{"compound": "clean copper (111) versus OH-terminated amorphous SiO2 (4.1 OH/nm²)", "system": "initial uptake of (diisopropylamino)silane after the inhibitor aniline (100 Pa; a layer with a one-molecule gap in each cell wherever it stays), precursor pressure of 10 Pa", "method": "transition-state theory on optB88-vdW//r²SCAN+rVV10 (no better than guessing on published processes)", "remark": "r2SCAN+rVV10 missed its lab check on sticking probabilities; first steps on ideal surfaces, not a film's selectivity; one patch of a glass that a learned potential made; the reference surface relaxed to a lower form; the slab has a lower form; this approach missed its lab check on selectivity; uptake on Cu(111) is rough", "log10 of the uptake rate on Cu(111) over that on SiO2 (150 °C)": 0.0, "log10 of the uptake rate on Cu(111) over that on SiO2 (250 °C)": 0.0, "log10 of the uptake rate on Cu(111) over that on SiO2 (350 °C)": 0.1}